Computed values

crystal	space group	functional	result
Mg₂MnGa₃	Cmcm	r²SCAN	principal EFG component V_zz at the Mg site -0.40 ×10²¹ V/m²; asymmetry parameter of the electric field gradient at Mg 0.45; magnitude of the Mg quadrupole coupling constant 1.91 MHz; highest-frequency Mg NQR line 0.553 MHz; principal EFG component V_zz at the Mn site -1.96 ×10²¹ V/m²; asymmetry parameter of the electric field gradient at Mn 0.74
FrAmSe₄	P4/nbm	r2SCAN+rVV10	principal EFG component V_zz at the Fr site -28.3 ×10²¹ V/m²; asymmetry parameter of the electric field gradient at Fr 0.00; principal EFG component V_zz at the Se site 51.5 ×10²¹ V/m²; asymmetry parameter of the electric field gradient at Se 0.28
Ge₂N₃H	Cmc2₁	r²SCAN	principal EFG component V_zz at the Ge site -3.61 ×10²¹ V/m²; asymmetry parameter of the electric field gradient at Ge 0.52; magnitude of the Ge quadrupole coupling constant 17.1 MHz; highest-frequency Ge NQR line 2.79 MHz; principal EFG component V_zz at the H site 3.50 ×10²¹ V/m²; asymmetry parameter of the electric field gradient at H 0.16
CaV₄S₈	Cm	r²SCAN	principal EFG component V_zz at the Ca site -1.86 ×10²¹ V/m²; asymmetry parameter of the electric field gradient at Ca 0.27; magnitude of the Ca quadrupole coupling constant 1.83 MHz; highest-frequency Ca NQR line 0.389 MHz
NiAlON	P4/nmm	r²SCAN	principal EFG component V_zz at the Ni site -5.21 ×10²¹ V/m²; asymmetry parameter of the electric field gradient at Ni 0.00; magnitude of the Ni quadrupole coupling constant 20.4 MHz; highest-frequency Ni NQR line 10.2 MHz; principal EFG component V_zz at the Al site -2.61 ×10²¹ V/m²; asymmetry parameter of the electric field gradient at Al 0.00
La₂I₅Cl	Pm	r2SCAN+rVV10	principal EFG component V_zz at the Cl site -5.20 ×10²¹ V/m²; asymmetry parameter of the electric field gradient at Cl 0.15; magnitude of the Cl quadrupole coupling constant 10.3 MHz; highest-frequency Cl NQR line 5.15 MHz
Ba₃Sb₂O₈	R-3m	r²SCAN	principal EFG component V_zz at the Sb site -1.37 ×10²¹ V/m²; asymmetry parameter of the electric field gradient at Sb 0.00; magnitude of the Sb quadrupole coupling constant 18.0 MHz; highest-frequency Sb NQR line 5.40 MHz
ZrTi7N8	Fm-3m	r²SCAN	principal EFG component V_zz at the Zr site 0.00 ×10²¹ V/m²